Computed values

We ran r2SCAN on Ba2IrO4 (barium iridium oxide) [I4/mmm] (uniaxial strain ε = -1.5% along [110]) and found that its density of states within about 0.2 eV of the Fermi level is 0.495 states/eV per atom, its energy relative to the unstrained cell is 1.941 meV/atom and its uniaxial stress, positive in tension is -2.728 GPa.

When the Pt-Au compound PtAu5 [Cmmm] is calculated with HISS, the density of states within about 0.2 eV of the Fermi level is 0.243 states/eV per atom.

When inverse Heusler Mn2RuSn ((111) in-plane biaxial strain of -1.5%) is calculated with PBEsol (remark: doubtful), the density of states within about 0.2 eV of the Fermi level is 0.512 states/eV per atom, the mean Fermi velocity is 1.974 10⁵ m/s, the spin polarisation near the Fermi level is 90.11 %, the largest spin moment on one atom is 3.084 μB, the energy relative to the unstrained cell is 7.789 meV/atom and the mean in-plane stress, positive in tension is -6.127 GPa.

When FeGaSi (iron gallium silicide) [F-43m] is calculated with rSCAN (remark: doubtful: a missing or small moment may come from starting with too little spin, or none), the density of states within about 0.2 eV of the Fermi level is 0.787 states/eV per atom and the mean Fermi velocity is 4.405 10⁵ m/s.

When Y3ScO (yttrium scandium oxide) [Pm-3m] is calculated with LDA, the density of states within about 0.2 eV of the Fermi level is 1.066 states/eV per atom.

When Zr3RhSi3Ge2 [P-62m] (on the lattice of Zr3RhGa3Ge2) is calculated with HSE06, the density of states within about 0.2 eV of the Fermi level is 0.484 states/eV per atom.

We ran r2SCAN on the Ta-W compound TaW [Cmmm] and found that its density of states within about 0.2 eV of the Fermi level is 0.744 states/eV per atom, its mean Fermi velocity is 6.430 10⁵ m/s, its shear modulus (Hill average) is 76.87 GPa, its Young's modulus (Hill average) is 209.7 GPa, its Poisson's ratio (Hill average) is 0.364 and its longitudinal speed of sound in a polycrystal is 4.471 km/s.

We ran optB86b-vdW on Mo6Ge2P [P-62m] (on the lattice of V6Ge2P) and found that its density of states within about 0.2 eV of the Fermi level is 0.639 states/eV per atom.